The Ge–Li complex (Ge_Al–Li_Al) in AlN (aluminum nitride) (charge 0, spin 1/2, about Cs symmetry, nucleus: N with 3 Al at 1.89 Å and 1 Li at 2.33 Å, with the most spin) was studied in DD-PBE0 on HSE06 geometries, where its isotropic ¹⁴N hyperfine coupling a equals 20.9 MHz, its axial ¹⁴N hyperfine coupling b (A∥ = a + 2b) equals 34.9 MHz, its quadrupole coupling eQVzz/h of ¹⁴N equals 5.46 MHz and its net spin on the atom (in its Voronoi cell) equals 0.745 electrons. Within r2SCAN+rVV10, the band of the bend of OH bonded to Si (mixed with the Si-O stretch of OH bonded to Si; motion of the slab's own bonds; 3 modes per cell) at the reacting site after the step O-H* + HfBr4 → O-HfBr3* + HBr on α-cristobalite SiO2(101) with 4.9 single silanols per nm² (1.6 nm² cell) (remark: such values missed their lab check in r2SCAN+rVV10; the product may have lower forms; less sure, as it couples to atoms that were held) is found to have a harmonic wavenumber of the band's lowest mode of 863 cm-1, a harmonic wavenumber of the band's highest mode of 896 cm-1, a harmonic wavenumber (as seen by a field normal to the surface) of 886 cm-1 and a harmonic wavenumber (as seen by a field parallel to the surface) of 873 cm-1. Si diffusion along the Σ5(310)[001] STGB in fcc Ir was studied in DFT (PBEsol) (remark: the same calculation in r2SCAN missed its lab check), where its migration barrier of the pair of substitutional Si and a vacancy on Ir sites (along [001]) equals 1.44 eV, its migration barrier of the pair of substitutional Si and a vacancy on Ir sites (along [1-30]) equals 1.68 eV, its migration barrier of the Si interstitial or interstitialcy (along [001]) equals 1.96 eV and its migration barrier of the Si interstitial or interstitialcy (along [1-30]) equals 2.26 eV. The Mg–N complex (Mg_Zn–N_O) in InGaZnO4 (IGZO) (P2/m) (with its cations ordered, on the O site with 2 Ga + 2 Zn neighbours at a mean 2.03 Å, net spin 1 μB at charge 0 and 0 μB at charge -1) was studied in HSE06 + one-dimensional multiphonon theory (remark: the pair isn't bound at some charges; other routes probably dominate; depends on where the coupling is taken; such values missed their lab check badly, and real capture can be far faster), where its direct multiphonon capture cross-section at 300 K (hole capture at charge -1) equals 2.3e-15 cm², its direct multiphonon capture cross-section at 150 K (hole capture at charge -1) equals 1.2e-15 cm², its direct multiphonon capture cross-section at 450 K (hole capture at charge -1) equals 4.7e-15 cm², its direct multiphonon capture coefficient at 300 K (hole capture at charge -1) equals 1.8e-08 cm³/s and its activation energy of the capture cross-section near 300 K (hole capture at charge -1) equals 0.04 eV. adsorbed TaBr5 on the Si-terminated (10-12) surface of TaSi2 at a preadsorbed Si coverage of 11.8 atoms nm⁻² (1.53 nm² cell) was studied in rev-vdW-DF2 (remark: this method missed its lab check on clean surfaces; an adsorbed state may be short-lived; the clean surface was searched harder than the layer), where its change in adsorption energy from the clean surface (positive if weaker) equals 0.63 eV. gaseous TiBr4 (name: titanium tetrabromide) was studied in binary-encounter-Bethe (BEB) theory on G0W0 levels//ωB97X-D3(BJ) (remark: not checked against measurements), where its peak total electron-impact ionization cross section equals 20.1 Å² and its electron energy at the peak of the ionization cross section equals 63 eV. layered hexagonal (held flat) Zn0.67Mg0.33O with S on 4.17% of the anion sites (stress-free, one quasi-random Zn32Mg16O46S2 cell) was studied in DFT-LDA (remark: the same calculation in HSE06 missed its lab check), where its theoretical band gap (counting any defect levels) equals 1.34 eV. Within HISS, the Si–vacancy complex (Si_C–v_C) in 4H-silicon carbide (on the hexagonal site of C and the quasi-cubic site of C, net spin 0 μB at charge 0 and 1 μB at charge -1) is found to have a mass-weighted displacement ΔQ between the charge states (0/-1) of 1.63 amu^½ Å and a largest displacement of an atom between the charge states (0/-1) of 0.14 Å. An O atom (in C2H7O3Sn; bonded to C and Sn) of the adsorbed product of the step O-Sn(OMe)3* + H2O → O-Sn(OH)(OMe)2* + MeOH (earlier: Sn(OMe)4 monomer binds at O-H and loses OMe as MeOH) on hydroxylated (0001) surface of wurtzite ZnO with 5.6 bridging OH groups per nm² (coverage 0.92 per nm²) was studied in PBEsol ΔSCF on r2SCAN+rVV10 geometries (remark: not checked against measurements; the slab has an unscreened polarization field; the product may have lower forms), where its core-level O 1s binding-energy shift (relative to O bonded to C and Sn in gaseous Sn(OMe)4) equals -3.18 eV. Within RPBE, Sc diffusion along the (11-22)[1-100] symmetric tilt grain boundary in hcp Ru (remark: the same calculation in r2SCAN missed its lab check) is found to have an energy of the substitutional Sc above the most stable state of Sc there of 0.00 eV and an energy of the pair of substitutional Sc and a vacancy on Ru sites above the most stable state of Sc there of 1.39 eV. restructured clean m-ZrO2(001) after adsorption of 8.4 HBr molecules per nm² (1.07 nm² cell) was studied in r2SCAN+rVV10 (remark: a rebuilt layer, which a real surface needn't reach), where its highest occupied level of the slab's upper half (relative to vacuum) equals -7.28 eV and its lowest unoccupied level of the slab's upper half (relative to vacuum) equals -4.17 eV. Within HSE06-D3(BJ)//r2SCAN+rVV10 with a CCSD(T) cluster correction, the etch step H2O2(g) → H2O (near the surface, with no covalent bond to it) + O (on the site's own Si and its neighbour Si), with the surface's Si-Si parted (the first reaction of H2O2 near the Si-Si back bond of (*Si)(*SiH)SiF2; once the site has reacted with 1 HF) on H-covered Si(110) with one adatom bound to each topmost Si (1.25 nm² cell) (remark: r2SCAN+rVV10 missed its lab check on barriers; another bond may react more easily) is found to have an activation barrier (from the adsorbed state) of 0.69 eV, a transition-state energy (relative to the separated reactants) of 0.39 eV and a reverse barrier of 6.18 eV. the fifth transition state in the aqueous cleavage of the Si-N bond of Si(OH)2-NH in the ring Si(OH)2NH(SiH2NH) (a cluster model of silicon nitride) by water (helped by H3PO4) (3 further explicit waters, etchant at 1 mol/L, associative path; at this point: Si-N breaks and Si-O breaks) was studied in ωB97M-V/SMD//B3LYP-D4, where its Si-N Wiberg bond order (bond to the leaving group) equals 0.42, its intrinsic atomic orbital charge on the central Si equals 1.84 e and its intrinsic atomic orbital charge on the leaving N equals -0.95 e. La diffusion via vacancies in RuAl (ruthenium aluminide) (Pm-3m) (starting from La on Ru's site and a vacancy of Ru, whose lowest pair has La moved to Al's site) was studied in r2SCAN meta-GGA (remark: not checked against measurements; the host rearranges differently round the pair and the lone vacancy), where its solute-vacancy binding energy (positive if they attract) equals 0.95 eV. A Ti atom occupying a Ga lattice site (Ti_Ga) in beta-gallium(III) oxide (charge 0, spin 1/2, on the Ga site with 6 O at a mean 2.00 Å, about Cs symmetry, nucleus: Ga with 6 O at 1.93 to 2.07 Å, 3.07 Å from the atom with the most spin, mean of 2 alike) was studied in PBEsol on HSE06 geometries (remark: the sign means little, as η is near 1), where its quadrupole coupling eQVzz/h of ⁶⁹Ga equals -5.93 MHz. Within optB88-vdW//rev-vdW-DF2, the surface reaction CH3CN_ads → CH2CN_ads + H_ads on NiSi(010) terminated by both Ni and Si atoms (axis convention b < a < c) (remark: not checked against measurements) is found to have a reaction energy (each species adsorbed separately) of 0.18 eV.